Sr2Sc2Bi2As (I4/mmm); r²SCAN+rVV10; average Bader volume of Sr: 23.1 Å³; average Bader volume of Sc: 13.0 Å³; average Bader volume of Bi: 57.1 Å³; average Bader volume of As: 30.9 Å³
Sr2CaBr6 (P4_2/mnm); r²SCAN+rVV10; average Bader volume of Sr: 19.7 Å³; average Bader volume of Ca: 13.9 Å³; average Bader volume of Br: 45.1 Å³
MoIr2Pt (Ama2); r2SCAN; average Bader volume of Mo: 11.8 Å³; average Bader volume of Ir: 15.6 Å³; average Bader volume of Pt: 15.7 Å³
tetragonal Heusler Rh2FeSn; r2SCAN; average Bader volume of Rh: 16.9 Å³; average Bader volume of Fe: 10.9 Å³; average Bader volume of Sn: 15.1 Å³